Ca3AuIn2 (P4/mmm)
functional: hybrid DFT (HSE06)
calculated band gap: 0.00 eV

MnZn3Te4 (P-42m), -0.8% biaxial strain in the (110) plane
functional: hybrid DFT (HSE06)
calculated band gap: 2.26 eV